Simulation summary

Task: estimate the HSE06 result for PbB₂O₃F₂ in P31m.
Answer: calculated band gap 6.81 eV

Task: estimate the HSE06 result for CaZrSe₂ (calcium zirconium selenide) in P6₃/mmc.
Answer: calculated band gap 0.35 eV